CsTlNaYCl₆ (F4̄3m) / PET-OMAD-S (machine-learned potential) / ΔHf -1.93 eV atom⁻¹
CAl₄Cl₆O (R3m) / SevenNet-l3i5+D3(BJ) (machine-learned potential) / ΔHf -0.84 eV atom⁻¹
TaMn₄PtC₂ (Immm) / r²SCAN (remark: doubtful: it includes the strain energy of another functional's geometry) / ΔHf -0.05 eV atom⁻¹
Eu3HgSTe3 (R3m) / MACE-MPA-0 (machine-learned potential) / ΔHf -1.33 eV atom⁻¹
Zn₇Al₃ (C2/m) / PET-OMat-S (machine-learned potential) / ΔHf 0.02 eV atom⁻¹
PtCu5 (P4/mmm) / RPA@r2SCAN / ΔHf -0.07 eV atom⁻¹
Ti₂TaRh (Ama2) / HSE06 (remark: doubtful: it includes the strain energy of another functional's geometry) / ΔHf -0.47 eV atom⁻¹
Cd₃Mg₂Se₄Te (R3m) / PET-OMAD-S+D3(BJ) (machine-learned potential) / ΔHf -0.69 eV atom⁻¹
MgIn₂ZrN₄ (Pmm2) / PET-OMAD-S (machine-learned potential) / ΔHf -0.61 eV atom⁻¹
CoAg₂Cu (P4/mmm) / HSE06 (remark: doubtful: it includes the strain energy of another functional's geometry) / ΔHf 0.13 eV atom⁻¹
TiTa₃Si₂C₆ (P3m1) / PET-OMAD-S (machine-learned potential) / ΔHf 0.00 eV atom⁻¹
Fe₃Pt₄Si (I4/mmm) / PET-OMat-S (machine-learned potential) / ΔHf -0.28 eV atom⁻¹
Ru₆Sn₅P (Immm) / PET-OMat-S (machine-learned potential) / ΔHf 0.00 eV atom⁻¹
YLuC₃N₆ (R3) / WC (remark: doubtful: it includes the strain energy of another functional's geometry) / ΔHf -0.79 eV atom⁻¹
CuCoRhF6 (P312) / rSCAN (remark: doubtful: it includes the strain energy of another functional's geometry) / ΔHf -1.75 eV atom⁻¹
Ba₂PtNiSb₂ (P6̄m2) / PBEsol / ΔHf -0.76 eV atom⁻¹
Cr6IrRh (Pm-3) / PBEsol / ΔHf 0.00 eV atom⁻¹
Pt5Ga3 (Pbam) / PBEsol / ΔHf -0.58 eV atom⁻¹
Hf₂W₂C₃ (C2/m) / PBEsol / ΔHf -0.60 eV atom⁻¹
Mo₂IrCo₂Pt₃ (Pmm2) / PBEsol / ΔHf -0.16 eV atom⁻¹
CdCrF6 (R-3) / r²SCAN / ΔHf -2.66 eV atom⁻¹
KCaSn₂O₆ (Cmmm) / LDA (remark: doubtful: it includes the strain energy of another functional's geometry) / ΔHf -2.04 eV atom⁻¹
HfBi₂Sb (Cmc2₁) / BEEF-vdW (remark: doubtful: it includes the strain energy of another functional's geometry) / ΔHf -0.06 eV atom⁻¹
NbPt3 (Pm-3m) / PBEsol / ΔHf -0.54 eV atom⁻¹